Calculated properties

## amorphous mixed oxide of indium, gallium and zinc in the atomic proportions 2:3:1, O atom (bonded to 2 In and 1 Ga at 1.87 to 2.14 Å), defect-free, quenched sample 3
HSE06 on r2SCAN geometries results
remark: such values missed their lab check; a learned potential made the glass
quadrupole coupling C_Q of ¹⁷O: 3.97 MHz

## SiGe (F-43m) with O on 3.12% of the Si sites (7.3×10²⁰ cm⁻³), ordered alloy, periodic array of neutral dopants, at the undoped r2SCAN lattice, site symmetry 3m, no spin-orbit coupling
TASK on r2SCAN geometries results
remark: not checked against measurements
theoretical band gap of the undoped host: 1.106 eV

## amorphous In-Zn mixed oxide with a molar In-to-Zn ratio of 1:1, O atom (bonded to 1 In and 3 Zn; 3.05 Å from the defect) at an O vacancy holding one H (charge +1; as H on metal; the missing O was bonded to 1 In and 2 Zn; nearest metals Zn at 1.8 Å, In at 2.1 Å, Zn at 2.4 Å, Zn at 3.4 Å and Zn at 3.5 Å)
r2SCAN results
remark: not checked against measurements; a learned potential made the glass; the structure isn't a minimum in HSE06; without the cell's charged background, about 0.2 eV higher per unit of positive charge; with the core hole its sign may differ
initial-state O 1s binding-energy shift (relative to its element's mean in the defect-free film): 0.16 eV
initial-state O 1s binding-energy shift (relative to the same atom without the defect): 0.17 eV

## wurtzite-phase AlN (0001) layer between two grounded Ti-terminated TiN (111) contacts, 8 cation planes thick, rock-salt TiN strained to fit the film, abrupt single-domain model, with 1/3 N added for each outermost cation at its top interface
r2SCAN+rVV10 results
remark: not checked against measurements; such voltages were far off in lab checks, mostly with the wrong sign
built-in voltage (top electron barrier minus bottom, at zero displacement field): 0.68 V

## amorphous mixed oxide of indium, gallium and zinc in the atomic proportions 1:3:6, O atom (neighbours Zn at 1.92 Å (which has 3 O), Zn at 1.96 Å (4 O), Zn at 2.03 Å (3 O), In at 2.35 Å (5 O); 2.66 Å from the defect) at an O vacancy (charge 0; the missing O was bonded to 1 Ga and 3 Zn; nearest metals Zn at 1.4 Å, Ga at 1.6 Å, Zn at 2.4 Å, Zn at 2.6 Å and Zn at 3.3 Å)
LAK ΔSCF on r2SCAN geometries results
remark: not checked against measurements; a learned potential made the glass; includes a lasting rearrangement of the glass
core-level O 1s binding-energy shift (relative to its element's mean in the defect-free film): -0.23 eV

## threefold-coordinated Si atom bonded to two O and one Si near the interface of SiO₂ on Si₀.₇₅Ge₀.₂₅(110) strained to the in-plane lattice constant of Si, 1.4 Å into the amorphous SiO2 from interface 1, total charge 0, reaction: Si-F + H2O → Si-OH + HF
HISS results
remark: one path at one site in one model; an end point may not be fully relaxed; not checked against measurements
reverse barrier: 1.05 eV

## amorphous In-Ga-Zn oxide (In:Ga:Zn = 1:3:2), O atom (bonded to 1 In, 1 Ga and 1 Zn; 3.26 Å from the defect) at interstitial H (charge +1; as a hydroxyl; nearest metals Zn at 2.3 Å, In at 2.6 Å, Ga at 2.8 Å, Zn at 2.9 Å and Ga at 2.9 Å)
r2SCAN results
remark: not checked against measurements; a learned potential made the glass; includes a lasting rearrangement of the glass; without the cell's charged background, about 0.2 eV higher per unit of positive charge; with the core hole its sign may differ
initial-state O 1s binding-energy shift (relative to its element's mean in the defect-free film): -0.33 eV
initial-state O 1s binding-energy shift (relative to the same atom without the defect): -0.27 eV

## amorphous mixed oxide of indium, gallium and zinc in the atomic proportions 1:1:2, O atom (bonded to 1 Ga and 2 Zn; 3.20 Å from the defect) at interstitial H (charge -1; as a hydroxyl; nearest metals Zn at 2.5 Å, Zn at 2.6 Å, Zn at 2.6 Å, Zn at 2.6 Å and In at 2.7 Å)
r2SCAN results
remark: not checked against measurements; a learned potential made the glass; it may ionize in a larger cell; metals trap two of the electrons, and in HSE06 such forms are almost never as stable as charge +1; includes a lasting rearrangement of the glass; without the cell's charged background, about 0.2 eV higher per unit of positive charge; with the core hole its sign may differ
initial-state O 1s binding-energy shift (relative to its element's mean in the defect-free film): -0.69 eV
initial-state O 1s binding-energy shift (relative to the same atom without the defect): -0.54 eV